Calculated properties

Ag2SnTe2S in Cc, (130) surface by r2SCAN meta-GGA => surface formation energy 0.30 J/m2
WZ indium phosphide by r²SCAN+rVV10 => ΔH_f -0.34 eV per atom [measured: InP (F-43m): formation enthalpy = -88.7 kJ/mol (298 K)]
ScSbTe₃ in P2₁/m, No. 11 by r2SCAN meta-GGA => electronic part of the relative permittivity at the r²SCAN level 13.54
(12-32) Zr₂Nb₃Re surface in R-3m, No. 166 by r2SCAN meta-GGA => surface formation energy 2.47 J/m2
TiTa4W3 in Pmmm by r2SCAN meta-GGA => mass density 16.23 g cm⁻³, formation energy with respect to competing phases 22 meV/atom, cohesive energy of the solid 7.59 eV per atom, density of states at the Fermi level 0.84 per eV per atom
Ba₃Sn₂P₄ in P2₁/c, No. 14 by r²SCAN+rVV10 => magnetic moment 0.00 μB per atom
BiCd₂VO₆ in Cmc2₁, No. 36 by r2SCAN meta-GGA => mass density 6.87 g cm⁻³, formation energy with respect to competing phases -5 meV/atom, cohesive energy of the solid 4.42 eV per atom
SrMgF₄ (strontium magnesium fluoride) in P2₁, No. 4 by r2SCAN meta-GGA => mass density 3.94 g cm⁻³, formation energy with respect to competing phases 16 meV/atom, cohesive energy of the solid 5.19 eV per atom [measured: SrMgF4 (Cmcm): density = 3.9 g/cm³ (X-ray density, X-ray powder diffraction)]
Mg2Rh3Al in Cmmm, (100) surface by r2SCAN meta-GGA => surface formation energy 1.87 J/m2
RbInTe in Cmcm, No. 63 by HSE06+D3 => volume per atom 36.7 Å³/atom
La₄Sn₂O in I4/mmm, No. 139 by r²SCAN+rVV10 => site magnetic moment (max.) 0.17 μ_B, saturation magnetisation μ_0M_s 0.08 T, magnitude of the spin polarisation of the Fermi-level density of states 48 %
Ho₂Ni₂In in Cmmm, No. 65 by r²SCAN+rVV10 => bulk modulus B_0 91 GPa
(100) Mg₂Ir₅AlB₂ surface in P4/mbm, No. 127, slab: large by r2SCAN meta-GGA => CO adsorption energy using the regularized-restored SCAN (r²SCAN) functional -2.91 eV
Y₅AsTe₄ in I4/mmm, No. 139 by r²SCAN+rVV10 => modulus of rigidity (G) 36 GPa, Young's modulus 93 GPa
HfCuGe₂ in P4/nmm, No. 129 by r2SCAN meta-GGA => mass density 9.99 g cm⁻³, formation energy with respect to competing phases -5 meV/atom, cohesive energy of the solid 4.94 eV per atom, density of states at the Fermi level 0.36 per eV per atom
PrCoSi in P4/nmm by r2SCAN meta-GGA => mass density 6.47 g cm⁻³, formation energy with respect to competing phases -62 meV/atom, density of states at the Fermi level 0.31 per eV per atom
Mg4Te3Se in P-43m by a search for surface states (r²SCAN+rVV10) => computed extent of unoccupied surface states into the band gap 0.00 eV, computed energy by which filled surface states extend into the bandgap 0.10 eV, computed portion of the bandgap spanned by surface states 0.10 eV
Ti5Ga3 in I4/mcm, (112) surface by r2SCAN meta-GGA => WF 3.70 eV
(01-11) FeCo₂ surface in P-3m1, No. 164 by r2SCAN meta-GGA => surface formation energy 2.53 J/m2
ScB₃O₆ in Ibam, No. 72 by r²SCAN for the defects, against the other code's G0W0 band edges => p-type Fermi-level pinning energy relative to the G₀W₀ valence band maximum 2.04 eV, n-type doping limit below the G0W0 CBM 1.56 eV
KGdTe2 in R-3m by r²SCAN+rVV10 => elongation of the equilibrium morphology 1, flatness of the minimum-surface-energy crystal shape 1.03, dominant facet family's share of the equilibrium crystal shape (ECS) area 83 %, average surface energy of the equilibrium crystal shape 0.42 J/m2, ΔE_f (5 nm particle) -1.507 eV per atom, particle sphericity from the Wulff construction 0.84
SrBi₂O₄ in C2/m, No. 12, Lu(Sr) defect by a hydrogen-like model (on r²SCAN+rVV10's band mass) (remark: a hydrogen-like estimate) => HSE06 donor ionization energy 0.03 eV, HSE06 depth of the defect's deepest level from the nearer band edge 0.03 eV
BaPd2Bi2 in P21/m, (010) surface by r2SCAN meta-GGA => WF 3.75 eV
MgMn₂SnO₆ in R3, No. 146 by r²SCAN+U+rVV10 => mass density 5.39 g cm⁻³, formation energy with respect to competing phases 48 meV/atom
Rb2Mn2C12O12·2H2O in P21/c by r2SCAN meta-GGA => magnetic moment 0.00 μB per atom
(11-20) ZnAlAsS surface in R3m, No. 160 by r²SCAN+rVV10 => surface formation energy 0.79 J/m2
beta-Na₂NpO₄ by r²SCAN+U => modulus of rigidity (G) 33 GPa, Young's modulus 83 GPa
(101) BiIn₂S₄ surface in Imma, No. 74 by r²SCAN+rVV10 => surface formation energy 0.27 J/m2
ZrGe₂O₆ in P-31m, No. 162 by r²SCAN (on a learned potential's structures, which DFT didn't relax again where its forces were small, with any size correction from that potential's own relaxations) => lowest energy barrier for long-range migration of interstitial H 1.401 eV
double perovskite Sr₂SmBiO₆ by HSE06 hybrid DFT (remark: 4f levels left out) => computed bandgap energy 3.83 eV
(10-10) hexagonal lanthanum phosphate surface by r²SCAN+rVV10 => electron affinity (semilocal DFT) 1.92 eV, ionization potential (semilocal DFT) 7.59 eV
Ag₃SbTe₃ in R-3, No. 148 by HSE06 hybrid DFT => computed bandgap energy 0.92 eV